Formula  Space group  Case  Functional  Result
Zn₂SSe  R3m  Mg_Zn defect (next to 3 S and 1 Se), site fraction 1/14  HSE06@PBE  calculated widest gap in the density of states around E_F 2.617 eV; calculated gap between the highest occupied and lowest unoccupied levels 2.617 eV
Mg₄I₇Br  P3m1  -  PET-OMAD-S+D3(BJ) (machine-learned potential)  average volume per atom 30.3 Å³/atom
In₂Cu₃ScO₆  C2/m  V_In× defect, 36-atom host supercell  GGA-PBEsol  mean radial shift ⟨Δr⟩ of the defect's first neighbours (negative if inward) 0.261 Å; max. displacement of host atoms 0.289 Å
NiPtGe (100)  Pmmn  7.0 Å slab  vdW-DF-C09  density of electronic states g(E) within roughly 0.2 eV on either side of the Fermi level 0.700 states/eV per atom